Calculated properties

Compound  System  Functional  Distance between the Cu-Cu neighbours that the load stretches most (at the highest stress) [Å]  Radius of the largest void, to the nearest nucleus (at the highest stress) [Å]  Largest lateral slip between neighbouring atoms (at the highest stress) [Å]
Pb segregated to a substitutional site at the Σ5 (310)[001] STGB in fcc Cu  Pb boundary coverage Γ = 1/(0.20 nm²), extension normal to the boundary at 0 K with the in-plane lattice clamped, bicrystal with 40 sites, least width 3.6 Å and 12 Å between adjacent boundaries, its length with clean boundaries defining zero strain  r2SCAN  3.38  2.1  0.3